{"formula": "S1 Se2 Zn3", "sg": "P3m1", "case": "-0.5% uniaxial deformation along [1-100]", "xc": "DFT-PBEsol", "mean lateral strain ε_lat [%]": 0.149}
{"formula": "Lu1 Na1 S1 Se1", "sg": "I4_1md", "case": "+1% uniaxial deformation along [110]", "xc": "DFT-PBE", "mean lateral strain ε_lat [%]": -0.292}